Calculated properties

According to r2SCAN+rVV10 with HSE06 band edges, Fm-3m Cs2TeBr6(100) on P4mm BaTiO3(100) has a valence offset (film less substrate) of -0.828 eV and a conduction offset (film less substrate) of -1.68 eV.
At the r2SCAN+rVV10 with HSE06 band edges level, P4₂/mnm TiO₂(100) covered by P-31m BaSb₂O₆(11-20) shows a valence offset (film less substrate) of -1.51 eV and a conduction offset (film less substrate) of -0.0209 eV.
At the r2SCAN+rVV10 with HSE06 band edges level, F-43m AlSb(110) covered by Fm-3m MgS(100) shows a valence offset (film less substrate) of -1.57 eV and a conduction offset (film less substrate) of 0.706 eV.
At the r2SCAN+rVV10 with HSE06 band edges level, I-42d CuInSe₂(110) covered by I4₁/amd ThCl₄(101) shows a valence offset (film less substrate) of -2.56 eV and a conduction offset (film less substrate) of 1.78 eV.
At the r2SCAN+rVV10 with HSE06 band edges level, Pnma Mg₂SiO₄(101) covered by Fddd SrN₆(001) shows a valence offset (film less substrate) of 0.237 eV and a conduction offset (film less substrate) of -1.63 eV.
According to r2SCAN+rVV10 with HSE06 band edges, P6₃/mmc WSe₂(0001) covered by P4₂/mnm MgF₂(101) has a valence offset (film less substrate) of -5.31 eV and a conduction offset (film less substrate) of 2.91 eV.
According to r2SCAN+rVV10 with HSE06 band edges, R-3c Al₂O₃(01-12) covered by I-42d SiO₂(001) has a valence offset (film less substrate) of -0.855 eV and a conduction offset (film less substrate) of -1.22 eV.
According to r2SCAN+rVV10 with HSE06 band edges, C2/c BiVO₄(11-1) covered by Pnnm RuSb₂(010) has a valence offset (film less substrate) of 1.71 eV and a conduction offset (film less substrate) of -0.908 eV.
At the r2SCAN+rVV10 with HSE06 band edges level, P6₃mc InN(10-10) covered by I-42m Cu₂ZnGeSe₄(001) shows a valence offset (film less substrate) of 0.755 eV and a conduction offset (film less substrate) of 0.866 eV.
According to r2SCAN+rVV10 with HSE06 band edges, P-43n Ag₃PO₄(110) covered by Fm-3m NiO(100) has a valence offset (film less substrate) of 0.0218 eV and a conduction offset (film less substrate) of 2.88 eV.
According to r2SCAN+rVV10 with HSE06 band edges, P2/c ScTaO₄(010) covered by P-3m1 BaMg₂Sb₂(0001) has a valence offset (film less substrate) of 4.55 eV and a conduction offset (film less substrate) of -0.0782 eV.
At the r2SCAN+rVV10 with HSE06 band edges level, F-43m CdS(100) on Fd-3m Si(100) shows a valence offset (film less substrate) of -1.27 eV and a conduction offset (film less substrate) of -0.279 eV. In the lab, the interface of Si with CdS shows a valence band offset of 1.55 eV (Si's edge is the higher, amorphous Si on cleaved CdS, staggered gaps, photoemission) and a conduction band offset of 0.24 eV (Si's edge is the higher, amorphous Si on cleaved CdS, staggered gaps, photoemission).
At the r2SCAN+rVV10 with HSE06 band edges level, I4/mmm Ba₂ZrS₄(101) covered by R-3m Ca₂AsI(0001) shows a valence offset (film less substrate) of 1.29 eV and a conduction offset (film less substrate) of 2.03 eV.
According to r2SCAN+rVV10 with HSE06 band edges, I4/mmm Ba₂ZrS₄(001) covered by P-3m1 MgBe₂N₂(0001) has a valence offset (film less substrate) of 0.103 eV and a conduction offset (film less substrate) of 4.17 eV.
According to r2SCAN+rVV10 with HSE06 band edges, I4/mmm K₂HgO₂(001) covered by Pbam Ca₂SnO₄(010) has a valence offset (film less substrate) of -0.991 eV and a conduction offset (film less substrate) of 0.197 eV.
According to r2SCAN+rVV10 with HSE06 band edges, Cmc21 Si2N2O(110) on Pnma Sr2Ge(100) has a valence offset (film less substrate) of -3.46 eV and a conduction offset (film less substrate) of 2.40 eV.